HSE run on near-interface C_O in an a-HfO2/a-In3GaZn2O8 stack, 0.5 Å from interface 1 on the amorphous In3GaZn2O8 side (remark: one site in one model; shallow levels aren't counted; the defect moves or rebonds away from this site) finished: q for E_VBM ≤ E_F ≤ E_CBM in a-In3GaZn2O8 = 6 e